DFT results

[r2SCAN] BaTaSe3 (P63/mmc), (10-10) surface, 6.1 Å film: surface energy = 0.3 J/m²
[r2SCAN+D3(BJ)+SOC] Nb₃VS₁₀ (Pm): volume = 27 Å3/atom
[optB86b-vdW] SrZn₂P₂ (P3̄m1), (112̄0) facet, 8.1 Å film (remark: doubtful: it includes the strain energy of another functional's geometry): surface energy = 0.8 J/m²
[LDA] Pd₃Ni (P6₃/mmc), (0001) facet, 4.4 Å film: electron work function = 5.5 eV
[LDA] ordered TaTe₁.₂₅S₀.₇₅ (Pm): average DOS within approximately ±0.4 eV of the Fermi level = 0.584 states/eV per atom
[r2SCAN] SnC₇ (P4̄3m): E_f = 1.4 eV atom⁻¹
[r2SCAN] ScRu₃Sn₂ (P3̄m1): volume = 16 Å3/atom
[MACE-MPA-0 (machine-learned potential)] CaCdV₂O₇ (C2): polycrystalline transverse sound velocity = 2.795 km/s, elastic Debye temperature θD = 377.1 K
[r2SCAN] CaCo₄In₆ (I4̄2m): E_f = -0.1 eV atom⁻¹
[PBEsol] Nb₂CrRu (P4/mmm): E_f = -0.2 eV atom⁻¹
[r2SCAN+D3(BJ)] Sr₃Ag₂ (R3̄), Ba-on-Sr substitution (BaSr) (14-fold site), 11.1% Ba: average DOS within approximately ±0.4 eV of the Fermi level = 0.757 states/eV per atom
[r2SCAN+SOC] BaNbAs (P4/nmm), neutral native Ba interstitial (Baᵢ), 48-atom cell, from the pure elements: defect formation energy = 2.2 eV
[LAK] ordered Sn₀.₅Ge₀.₅TaO₃ (C2): computed bandgap = 0.0 eV
[r2SCAN] BaAg₁₂ (C2/m), neutral vacancy on the Ag sublattice (VAg) (site 1 of 3), 26-atom cell: average outward relaxation of the first-neighbor shell around the defect = -0.053 angstrom, maximum host-atom displacement = 0.118 angstrom
[HSE06] Ta₅VCN₅ (P3m1): average DOS within approximately ±0.4 eV of the Fermi level = 0.204 states/eV per atom
[r2SCAN] beta-PbO₂ (P4₂/mnm), Rh-on-Pb substitution (RhPb), 1 in 8 (remark: doubtful): total spin magnetic moment of the cell = 1.074 Bohr magnetons
[HSE06] CrGaSe₃ (Cmc2₁), 2D form, 2 layers: largest on-site spin moment = 3.178 Bohr magnetons
[PBEsol] Sc4AsTe4 (C2/m): volume = 25 Å3/atom
[PBEsol] Au4Cu4Ge (I4/mmm), Ga substituting for Au, 1 in 12 (remark: doubtful): energy of substitution = -0.4 eV
[PBEsol] ordered Li₂MgSnSe₀.₅S₃.₅ (P1): conduction-band effective mass = 0.39 mₑ
[HSE06] Zr₂CoGe (P2₁/m), (001) facet, 13.7 Å film: computed bandgap = 0.0 eV
[PET-OMat-S (machine-learned potential)] Ti₂CoNiSi₂ (Pmc2₁): bulk modulus = 169 GPa
[r2SCAN] La8Ge5Sn (I-4), neutral La vacancy (3-fold site), 28-atom cell: average DOS within approximately ±0.4 eV of the Fermi level = 0.629 states/eV per atom
[r2SCAN] ZrSiO4 (I41/amd), Sb substituting for Si, 1 in 6: total spin magnetic moment of the cell = 1 Bohr magnetons, largest on-site spin moment = 0.135 Bohr magnetons